Calculated properties

Ta vacancy in amorphous Ta4N5, unweighted average over sites by DFT (r2SCAN) (remark: not checked against measurements; a learned potential made the glass; sites were chosen for an easy hop of the host's atom) → activation barrier for an adjacent Ta atom to fill the vacancy 0.91 eV